DFT results

1. the gas-phase reaction [ZnMeCl]2 → 2 ZnMeCl: CCSD(T)//PBE0-D3(BJ) (remark: not checked against measurements) dissociation enthalpy at 298 K 67.0 kJ/mol
2. gas-phase reaction [ZnMe(NMe2)]2 → 2 ZnMe(NMe2): PBE0-D3(BJ) (remark: not checked against measurements) dissociation enthalpy at 298 K 122.2 kJ/mol, reaction entropy at 298 K and 1 bar 173 J/(mol K)
3. gas-phase reaction [Zr(nPr)4]2 → 2 Zr(nPr)4: ωB97M(2)//PBE0-D3(BJ) (remark: not checked against measurements) dissociation enthalpy at 298 K 84.4 kJ/mol
4. gas-phase reaction [La(OEt)3]2 → 2 La(OEt)3: ωB97M-V//PBE0-D3(BJ) (remark: not checked against measurements) dissociation enthalpy at 298 K 224.7 kJ/mol, Gibbs energy of reaction at 298 K and 1 bar 152 kJ/mol, Gibbs energy of reaction at 500 K and 1 bar 100 kJ/mol, Gibbs energy of reaction at 700 K and 1 bar 49 kJ/mol
5. gas-phase reaction Zr2F8 → 2 ZrF4: rev-vdW-DF2//PBE0-D3(BJ) (remark: not checked against measurements) dissociation enthalpy at 298 K 73.9 kJ/mol
6. the gas-phase reaction [SiH2]2 → 2 SiH2: ωB97M-V//PBE0-D3(BJ) (remark: not checked against measurements) dissociation enthalpy at 298 K 234.8 kJ/mol, Gibbs energy of reaction at 298 K and 1 bar 192 kJ/mol, Gibbs energy of reaction at 500 K and 1 bar 163 kJ/mol, Gibbs energy of reaction at 700 K and 1 bar 135 kJ/mol
7. gas-phase reaction [Al(NCO)3]2 → 2 Al(NCO)3: r2SCAN-D4//PBE0-D3(BJ) (remark: not checked against measurements) dissociation enthalpy at 298 K 192.3 kJ/mol
8. gas-phase reaction [Y(NCO)3]2 → 2 Y(NCO)3: ωB97M(2)//PBE0-D3(BJ) (remark: not checked against measurements; the dimer is a loose pair) dissociation enthalpy at 298 K 243.0 kJ/mol
9. the gas-phase reaction [InMe3]2 → 2 InMe3: ωB97M-V//PBE0-D3(BJ) dissociation enthalpy at 298 K 35.7 kJ/mol, Gibbs energy of reaction at 298 K and 1 bar -17 kJ/mol, Gibbs energy of reaction at 500 K and 1 bar -54 kJ/mol, Gibbs energy of reaction at 700 K and 1 bar -90 kJ/mol
10. gas-phase reaction [InMe2(NMe2)]2 → 2 InMe2(NMe2): CCSD(T)//PBE0-D3(BJ) (remark: not checked against measurements) dissociation enthalpy at 298 K 210.9 kJ/mol
11. gas-phase reaction [AlMe2Et]2 → 2 AlMe2Et: ωB97M(2)//PBE0-D3(BJ) dissociation enthalpy at 298 K 83.9 kJ/mol
12. gas-phase reaction [MoCl4]2 → 2 MoCl4: ωB97M(2)//PBE0-D3(BJ) (remark: not checked against measurements; a ground state's spin is unsure) dissociation enthalpy at 298 K 58.5 kJ/mol
13. gas-phase reaction [InBr]2 → 2 InBr: ωB97M(2)//PBE0-D3(BJ) dissociation enthalpy at 298 K 83.4 kJ/mol
14. the gas-phase reaction [Mg(NH2)2]2 → 2 Mg(NH2)2: ωB97M-V//PBE0-D3(BJ) (remark: not checked against measurements) dissociation enthalpy at 298 K 252.1 kJ/mol, Gibbs energy of reaction at 298 K and 1 bar 198 kJ/mol, Gibbs energy of reaction at 500 K and 1 bar 161 kJ/mol, Gibbs energy of reaction at 700 K and 1 bar 124 kJ/mol
15. gas-phase reaction [ZnMe(NEtMe)]2 → 2 ZnMe(NEtMe): CCSD(T)//PBE0-D3(BJ) (remark: not checked against measurements) dissociation enthalpy at 298 K 151.8 kJ/mol
16. the gas-phase reaction [Ti(SMe)4]2 → 2 Ti(SMe)4: PBE0-D3(BJ) (remark: not checked against measurements) dissociation enthalpy at 298 K 147.7 kJ/mol, reaction entropy at 298 K and 1 bar 274 J/(mol K)